{"formula": "BiSbTe3", "case": "neutral Te-on-Bi antisite in a sheet, 20-atom cell, from the pure elements", "xc": "DFT (LDA)", "remark": "doubtful: it includes the strain energy of another functional's geometry", "defect formation enthalpy ΔHf [eV]": 1.13}
{"formula": "CdZn4S5", "sg": "Cm", "case": "neutral Zn-site vacancy (V_Zn) (site 1 of 4), supercell size: 30 atoms, reference: pure elements", "xc": "SevenNet-0+D3(BJ) (machine-learned potential)", "defect formation enthalpy ΔHf [eV]": 3.72}
{"formula": "CdZn2S2Se", "sg": "I-4m2", "case": "neutral Cu in an interstitial position (Cu_i), periodic cell with 30 atoms", "xc": "DFT-r2SCAN", "maximum host-atom displacement Δr_max [Å]": 0.093}
{"formula": "(11-20)-oriented Cd2SSe surface", "sg": "P3m1", "case": "film thickness 6.3 Å", "xc": "HSE06@PBE", "ionization energy [eV]": 6.53}
{"formula": "GeSb2SeTe3", "case": "neutral Se-site vacancy (V_Se) in a sheet, periodic cell with 28 atoms", "xc": "DFT (LDA)", "remark": "doubtful", "electron affinity [eV]": 4.30}
{"formula": "NiSi", "sg": "Pmmn", "case": "Ge replacing Si (Ge_Si), 1/16 substitution", "xc": "DFT-PBEsol", "D(E) averaged from about 0.4 eV below to about 0.4 eV above EF [states/eV per atom]": 0.289}
{"formula": "B3P2As", "sg": "Imm2", "case": "S replacing As (S_As), 1/5 substitution", "xc": "DFT-PBEsol", "remark": "doubtful", "energy of substitution [eV]": 0.77}
{"formula": "TaSiC2", "sg": "P3m1", "xc": "DFT (LDA)", "D(E) averaged from about 0.4 eV below to about 0.4 eV above EF [states/eV per atom]": 0.234}
{"formula": "Sr2TiO4", "sg": "Immm", "case": "neutral Ti vacancy, under -0.75% of biaxial strain in the (100) plane, 35-atom cell", "xc": "DFT-r2SCAN", "net spin magnetization integrated over the cell [μ_B]": 4, "largest local magnetic moment (spin contribution) [μ_B]": 0.804}
{"formula": "NbWS2Se2", "sg": "P-6m2", "case": "Bi replacing Nb (Bi_Nb), 1/4 substitution", "xc": "DFT (LDA)", "D(E) averaged from about 0.4 eV below to about 0.4 eV above EF [states/eV per atom]": 0.368}
{"formula": "elpasolite K2NaAlF6", "case": "Pb replacing Na (Pb_Na), 1/4 substitution", "xc": "DFT (LDA)", "remark": "doubtful: the moment doesn't fit the electron count, so bands are partly filled on this k-mesh", "net spin magnetization integrated over the cell [μ_B]": 0.864, "largest local magnetic moment (spin contribution) [μ_B]": 0.295}
{"formula": "NbWS4", "sg": "P-6m2", "case": "neutral S-site vacancy (V_S) (next to 3 Nb), supercell size: 24 atoms, reference: pure elements", "xc": "PET-OMAD-S (machine-learned potential)", "remark": "doubtful: it includes the strain energy of another functional's geometry", "defect formation enthalpy ΔHf [eV]": 2.68}